First-principles data

alpha-Al2O3 (space group R-3c), vanadium (V, which isn't a vacancy) on Al's site, in its lowest form at each charge
functional: DD-r²SCAN
remark: the supercell may bias an open shell's anisotropy; not checked against measurements
dE_f/dε_∥ ((001) biaxial strain, tension positive, charge state +1, E_F = E_VBM): 6 meV/%
strain derivative of the defect formation energy for uniaxial stress along [100] (tensile strain positive), charge state +1, E_F at the VBM, minimum over defect orientations: -12 meV/%
maximum strain derivative of the defect formation energy over orientations, uniaxial tension along [100], charge state +1, Fermi level at the VBM: 21 meV/%

amorphous InZnO_x (In/Zn = 5/1), O atom (bonded to 2 In and 1 Zn at 1.90 to 2.22 Å), defect-free, quenched sample 6
functional: DFT-r2SCAN
remark: such values missed their lab check; a learned potential made the glass
electric quadrupole coupling constant C_Q of the O-17 nucleus: 4.56 MHz
EFG asymmetry parameter η: 0.64

quartz (SiO2) (space group No. 154), phosphorus-on-silicon substitution complexed with a tin-on-silicon substitution, charge 0, spin 1/2, about C1 symmetry, nucleus: Sn with 4 O at 1.96 to 2.17 Å, part of the defect and with the most spin
functional: PBEsol on HSE06 geometries
remark: the isotropic part lacks core polarization
Fermi contact term of the ¹¹⁹Sn hyperfine interaction: -15518 MHz
anisotropic ¹¹⁹Sn hyperfine coupling constant b (A∥ = a + 2b): -175 MHz

monoclinic ZrO2 (space group P21/c), Ge on Zr's site next to N on O's site, charge +1, at a 3-fold site of O, C1 symmetry, atom: the defect's N, with 1 O, 1 Ge and 2 Zr as neighbours
functional: DFT-r2SCAN
ω_E (stiffest axis, all other atoms clamped): 722 cm-1
single-atom vibrational frequency along the axis of intermediate stiffness with all other atoms frozen: 574 cm-1
Einstein-oscillator wavenumber ν̃_E for one atom vibrating along its axis of smallest force constant in an otherwise rigid lattice: 409 cm-1

amorphous In-Ga-Zn oxide (In:Ga:Zn = 3:1:1), Ga atom (bonded to 4 O at 1.80 to 1.85 Å), defect-free, quenched sample 5
functional: HSE06 on r²SCAN geometries
remark: such values missed their lab check; a learned potential made the glass
gallium-71 quadrupolar coupling C_Q: -17.3 MHz

acid hydrolysis of the Si–O bond in the SiO2 cluster model Si(OSiH3)F2-OSiH3 by aqueous H3O⁺, 4 further explicit waters, etchant at 1 mol/L, associative path
functional: LC-ωPBE-D3(BJ)/SMD//B3LYP-D4
remark: this method missed its lab check; probably too high, as the hydronium must stay beside the bond
reactant-complex free energy at 25 °C, referenced to the free reactants: 31.1 kJ mol⁻¹
Gibbs free energy of the first transition state (Si-O bond formation) relative to the separated reactants at 25 °C: 64.1 kJ mol⁻¹
relative free energy ΔG of the adduct IM1 at 25 °C (separated reactants taken as zero): 53.4 kJ mol⁻¹
ΔG‡ of TS2 (2 H transfers) measured from the separated reactants at 25 °C: 61.0 kJ mol⁻¹
free energy of intermediate 2 (an adduct) with respect to the isolated reactants at 25 °C: 53.8 kJ mol⁻¹
Gibbs free energy change from the isolated reactants to transition state 3 (silicon–oxygen bond scission) at 25 °C: 66.2 kJ mol⁻¹

aqueous-phase Si–Si bond scission in the SiH2(OH)-SiH3 cluster model of Si through acid hydrolysis by H3O⁺, 3 further explicit waters, etchant at 1 mol/L, an alternative to the lowest path found, associative path
functional: ωB97M-V/SMD//B3LYP-D4
remark: this method missed its lab check; probably too high, as the hydronium must stay beside the bond
Δ‡G at 25 °C (greatest increase from the reactants or any preceding local minimum): 156.2 kJ mol⁻¹

layered hexagonal phase of Al0.67Sc0.33N with an yttrium cation fraction of 16.7%, constrained to stay flat, clamped to the wurtzite phase's (0001) plane at 0% biaxial strain, one quasi-random Al24Sc16Y8N48 cell
functional: r²SCAN+rVV10
CN_eff(N): 3.6
mean bond distance of N to its bonded neighbours: 1.977 Å

Si on C's site near the interface of SiO2 on 4H-SiC(1-100), 2.1 Å into the 4H-SiC from interface 2, at a site bonded to 4 Si
functional: DFT-HSE06
remark: one site in one model; includes a wider rearrangement of the stack; its depth differs with its charge; this method missed its lab check
U_eff (q = +2): 1.28 eV
U_eff (q = +1): -0.85 eV

CoSi (space group P213), free-standing 1.1 nm thick (100) film, 20 atomic layers, both faces Co/Si-terminated and cut 0.87 Å above the next Co/Si layer, with 5.2 Cl atoms/nm² adsorbed in an ordered layer on the top face, 300 K, current along the more conductive in-plane <100> axis
functional: PBEsol on rescaled r²SCAN geometries
remark: not checked against measurements; functionals differ widely on its moments
conductance per unit width in the ballistic limit: 3.71 G₀/nm
specific ballistic conductance G_b/A: 0.262 ×10¹⁵ S/m²
ballistic conductance per unit area normalised by its bulk value: 3.46
σ/σ_bulk (same constant τ): 2.44
ballistic conductance ratio G/G_clean (same crystallographic direction): 0.738

monoclinic HfO2, calcium-on-hafnium substitution complexed with a tungsten-on-hafnium substitution, charge -1, spin 1/2, about C1 symmetry, nucleus: O with 1 W at 1.90 Å, 1 Hf at 2.07 Å and 1 Ca at 2.38 Å, 1.9 Å from the atom with the most spin
functional: PBEsol on HSE06 geometries
remark: the sign means little, as η is near 1
¹⁷O quadrupolar coupling constant C_Q: -2.57 MHz

gaseous AsH2(NiPr2), name: (diisopropylamino)arsine
functional: binary-encounter-Bethe (BEB) theory on G0W0 levels//ωB97X-D3(BJ)
remark: not checked against measurements
total ionization cross section at an incident electron energy of 10 eV: 0.410 Å²
total ionization cross section at an incident electron energy of 12 eV: 1.18 Å²
total ionization cross section at an incident electron energy of 15 eV: 3.83 Å²
total ionization cross section at an incident electron energy of 20 eV: 9.61 Å²
total ionization cross section at an incident electron energy of 30 eV: 17.8 Å²
total ionization cross section at an incident electron energy of 50 eV: 24.1 Å²

[Ce(H3SiO4)2(OH)(H2O)4] in water, distorted capped trigonal prismatic, doublet, ligand bound by 2 O, protonated at O ×6; ligand, in any protonation state: silicate
functional: ωB97M-V/SMD//B3LYP-D4 with no outer waters
E_HOMO: -7.975 eV
LUMO eigenvalue (state may have diffuse character): 0.334 eV
solvation energy from a continuum solvent model: -399.0 kJ mol⁻¹
total dipole μ_tot: 27.82 D

substitutional W_Al at the coincidence boundary between Al3Sc (111) and N-terminated wz-AlN (000-1), substituting on the most compressed Al site, one solute atom per 1.16 nm², matched at 4:13 surface cells, rotated by 13.9°, AlN strained by 3.2% and 3.2%
functional: DFT-r2SCAN
remark: not checked against measurements; an idealized interface, with no sites tried inside the AlN
segregation energy relative to a substitutional site in bulk Al3Sc (negative = favorable segregation): -0.25 eV

tetragonal SrTiO3 (space group No. 140), silver-on-titanium substitution, charge -1, spin 1, about C1 symmetry, nucleus: Ti with 6 O at 1.84 to 2.06 Å, 3.9 Å from the atom with the most spin, mean of 3 alike
functional: DFT-HSE06
remark: some of the distortion may be the host's own
integrated spin magnetization in the atom's Voronoi volume: 0.019 electrons
spin-up minus spin-down s occupation in the atom's PAW sphere: 0.003 electrons
p-projected spin magnetization within the atom's PAW sphere: 0.006 electrons
atomic d spin population ρ_d (PAW sphere): 0.018 electrons

β-Si3N4, phosphorus-on-silicon substitution, charge -3, P relaxed off the site, like an interstitial beside a vacancy, no free-carrier scattering, 1e20 defects/cm³, averaged over directions
functional: PBEsol (partly with r²SCAN force constants) + T-matrix and Boltzmann transport
remark: the same calculation in r2SCAN missed its lab check on dopants that give free carriers; the defect's scattering is probably a little low; may not be converged in the phonon mesh; this method makes the pure crystal's conductivity far too high
thermal conductivity (lattice part, 200 K): 96.9 W m-1 K-1
thermal conductivity (lattice part, 400 K): 53.0 W m-1 K-1
thermal conductivity (lattice part, 600 K): 38.4 W m-1 K-1

NiCl2 adsorbed on Ni/Si-terminated NiSi(111) precovered with 6.9 Cl per nm², 1.16 nm² cell
functional: rev-vdW-DF2
remark: the layer rearranges into a higher form than its reference, and a lower one may exist
q_Bader(ads): -0.97 e
adsorption-induced work function change: 0.06 eV
maximum harmonic vibrational wavenumber of the adsorbate: 359 cm-1

single W adatom on bare hexagonal La2O3(0001), unreacted with the surface
functional: r²SCAN+rVV10
remark: this method missed its lab check
E_b = E_slab + E_atom − E_slab+atom: 2.17 eV

reaction Ti(N(CH3)2)2(NH2)(Cp)* → Ti(HN(CH3)2)(N(CH3)2)Cp(NH)* on N/Ti-terminated TiN(100)
functional: rev-vdW-DF2
remark: this method missed its lab check; further bonds break past the saddle
activation energy (E_a) relative to the adsorbed reactant state: 1.54 eV

BN (space group F-43m), C on B's site next to interstitial H, charge +1, spin 1/2, about C3v symmetry, nucleus: B with 4 N at 1.53 to 1.57 Å, 3.0 Å from the atom with the most spin, mean of 3 alike
functional: PBEsol on HSE06 geometries
isotropic ¹¹B hyperfine coupling constant: -4.62 MHz
A_dip(¹¹B) (A∥ = A_iso + 2A_dip): 1.16 MHz
boron-11 quadrupole coupling constant (QCC): -0.34 MHz
integrated spin magnetization in the atom's Voronoi volume: 0.001 electrons

ordered In0.5Ga0.5As, In PKA, CuAu-ordered zinc blende structure, bonded to 4 As, 144-atom cell at 0 K, kicked about 3° off [-1-1-1], 67° from pointing at a bonded neighbour, on a line that passes 2.1 Å from the As atom 4.3 Å ahead
functional: r²SCAN molecular dynamics
remark: may be off, as a trajectory didn't conserve energy well
maximum PKA displacement at a recoil energy of 9.09 eV: 5.20 Å

NbC (space group No. 225), nickel diffusion by exchange with a vacancy, on Nb's site, paired with a vacancy of Nb
functional: RPBE on r²SCAN geometries
m_Ni, lowest-energy state: 0.55 μB

rutile GeO2 (space group P42/mnm), Rh on Ge's site, net spin 2 μB at charge +1 and 1 μB at charge 0
functional: DD-r²SCAN
remark: such values missed their lab check
Franck–Condon shift d_FC in charge state +1, from the geometry of charge state 0: 0.71 eV
Huang–Rhys factor S for relaxation in charge state +1 from the geometry of charge state 0: 9.6
energy of the effective phonon mode at charge +1, 1D configuration coordinate for the +1/0 transition: 64 meV
Franck–Condon shift d_FC in charge state 0, from the geometry of charge state +1: 0.73 eV
Huang–Rhys factor S for relaxation in charge state 0 from the geometry of charge state +1: 9.8
energy of the effective phonon mode at charge 0, 1D configuration coordinate for the +1/0 transition: 66 meV

a shorted capacitor of polar (Pca21) Hf0.5Zr0.5O2 (111) between Ru(0001) electrodes, 6 cation planes thick, ordered alloy, hcp Ru strained to fit the film, abrupt single-domain model, polarization counted from cubic fluorite, with Zn in place of all the outermost cations and 1 O removed for each outermost cation at its top interface, polarized away from the top interface
functional: LDA on r²SCAN+rVV10 geometries
remark: the same calculation in HSE06 missed its lab check
Schottky barrier for electrons Φ_Bn (P away from the contact): 2.55 eV
electron Schottky barrier height with polarization pointing toward the interface: 1.64 eV
depth of the valence-band maximum below the electrode Fermi level (P away from the interface): 1.41 eV
φ_Bp at the interface where P points from the film into the electrode: 2.31 eV